Crystal; Symmetry; Case; Functional; Net moment [μB per atom]
KMnSbI6; P312; (11-20) surface, 11.3 Å film; r2SCAN+rVV10; 0.56